When a (010) film of NaO2 (about 8 Å thick, with S for the outermost O) is calculated with optB86b-vdW (remark: doubtful), the mean density of states in a window of roughly ±0.2 eV centred on EF is 0.628 states/eV per atom.
When the (110) surface of rock-salt CdTe (space group Fm-3m) (12.9 Å film) is calculated with DFT-LDA, the mean density of states in a window of roughly ±0.2 eV centred on EF is 0.333 states/eV per atom.
We ran DFT (r2SCAN) on W and found that its mean density of states in a window of roughly ±0.2 eV centred on EF is 0.394 states/eV per atom and its average electron speed at the Fermi level is 8.687 10⁵ m/s.
We ran DFT (PBE) on the (11-20) surface of CoNiGeSi3 (space group R3m) (7.7 Å film) and found that its mean density of states in a window of roughly ±0.2 eV centred on EF is 0.438 states/eV per atom.
We ran RPBE on a (010) film of NbMn (~11 Å thick ({110} of the parent cubic lattice)) (remark: doubtful) and found that its mean density of states in a window of roughly ±0.2 eV centred on EF is 0.953 states/eV per atom, its spin polarization P close to the Fermi level is 12.54 % and its maximum site-projected spin moment is 2.305 μ_B.
When the (0001) facet of CuZn₃ (space group #194) (8.6-Å-thick slab) is calculated with DFT (PBE), the mean density of states in a window of roughly ±0.2 eV centred on EF is 0.266 states/eV per atom.
We ran DFT (r2SCAN) on half-Heusler DyNiSb and found that its mean density of states in a window of roughly ±0.2 eV centred on EF is 2.443 states/eV per atom, its average electron speed at the Fermi level is 0.354 10⁵ m/s, its spin polarization P close to the Fermi level is -96.95 % and its maximum site-projected spin moment is 4.906 μ_B.
When the (110) facet of L10 NiFe (space group #123) (14.0-Å-thick slab) is calculated with DFT (r2SCAN), the mean density of states in a window of roughly ±0.2 eV centred on EF is 0.651 states/eV per atom, the spin polarization P close to the Fermi level is -70.03 % and the maximum site-projected spin moment is 3.157 μ_B.